According to SOGGA, cubic Laves phase PuRu2 has a formation energy of -0.16 eV/atom. At the r2SCAN+rVV10 level, RuVCoGa (F-43m, No. 216) (using the RuFeCoGa cell parameters) shows a density of states within about 0.2 eV of the Fermi level of 0.589 states/eV per atom, a mean Fermi velocity of 2.429 10⁵ m/s, a spin polarisation near the Fermi level of 92.62 % and a largest spin moment on one atom of 1.099 μB.